Simulation summary

Na2Li2CaP2 (space group R-3m) | r2SCAN | calculated band gap E$_{g}$ 1.64 eV
beryllium aluminum sulfide BeAl$_{2}$S$_{4}$ (space group I$\bar{4}$2m) | r²SCAN, quasi-harmonic to first order | r²SCAN orientation-averaged coefficient of linear thermal expansion at 300 K 5.7 ppm/K | mean α$_{L}$ (r²SCAN, 300–1000 K) 7.0 ppm/K | thermodynamic Gruneisen parameter γ$_{th}$ at T = 300 K from the r2SCAN meta-GGA 0.61
Cs$_{2}$Ge$_{2}$Br$_{3}$Cl$_{3}$ (space group P3m1) | r2SCAN | ion-clamped dielectric constant 3.30
Zr$_{4}$B$_{2}$SbTe (space group P$\bar{6}$m2) | r²SCAN+rVV10 | average volume per atom 19.1 Å^3/atom
Mg$_{9}$Se$_{8}$I$_{2}$ (space group P$\bar{4}$m2) | r²SCAN+rVV10 | frequency of the softest optical mode at the Brillouin-zone center 21 cm^-1 | highest Γ-point phonon frequency including LO–TO splitting 342 cm^-1 | minimum eigenvalue of the static dielectric tensor 5.78
indium tantalum sulfide InTaS$_{2}$ (space group P$\bar{6}$m2) | PBEsol with the coupling to phonons | Sommerfeld constant γ 4.55 mJ/(mol K²)
SbPo (space group Fm$\bar{3}$m) | r²SCAN+rVV10 | average volume per atom 33.0 Å^3/atom
InTe (space group R3m) | r2SCAN | mass per unit volume 5.36 g/cm^3 | energy relative to the most stable decomposition products -53 meV per atom | cohesive energy E$_{c}$ 2.81 eV atom⁻¹ [experiment: InTe (I4/mcm): density 6.29 g/cm³ (298 K)]
NbO$_{2}$(CNO) (space group P1) | r²SCAN+rVV10 | magnetic moment 0.00 μB per atom
copper zinc phosphide CuZnP (space group F$\bar{4}$3m) | r2SCAN (remark: without LO-TO splitting) | highest phonon wavenumber at q = 0 (without LO–TO splitting) 213 cm^-1
Li2Ni2IrSi (space group P-3m1) | PBE | magnetic moment 0.00 μB per atom
Pa-Ta-Re compound PaTaRe$_{2}$ (space group Fm$\bar{3}$m) | PET-OMat, Reuss's bound at 300 K (on a structure that the potential relaxed and DFT didn't) | K$_{R}$ (300 K, MLIP) 199 GPa